With PBEsol, we obtain for As1 Ga1 In1 Sb1(11-20) (#156) (t_film = 8.6 Å) a surface formation energy of 0.5 J/m2. Calculations on Al1 As1 In1 P1(11-20) (#160) (t_film = 8.1 Å) with PBE+rVV10L (remark: doubtful: it includes the strain energy of another functional's geometry) yield a surface formation energy of 0.7 J/m2. Calculations on fcc Rh(311) (t_film = 11.4 Å) with BLYP yield a surface formation energy of 1.9 J/m2. As measured, Fe (δ, Im-3m) has a mean surface energy of 2.08 J/m² (polycrystal). With MACE-MPA-0 (machine-learned potential), we obtain for the (001) surface of Fe (Fm-3m) (6.8 Å film) a surface formation energy of 2.3 J/m2.